Computed values

Calculations on a Mn dopant on a Si site in β-Si₃N₄ (P6₃/m, no. 176) (net magnetization 4 μB (q = -1), 5 μB (q = -2)) with r2SCAN (remark: such values missed their lab check) yield a relaxation energy (charge -1, from the geometry of charge -2) of 0.73 eV, a Huang Rhys factor (charge -1, from the geometry of charge -2) of 9.0, an effective phonon energy (charge -1, along the -1/-2 configuration coordinate) of 71 meV, a relaxation energy (charge -2, from the geometry of charge -1) of 0.74 eV, a Huang Rhys factor (charge -2, from the geometry of charge -1) of 9.5 and an effective phonon energy (charge -2, along the -1/-2 configuration coordinate) of 68 meV.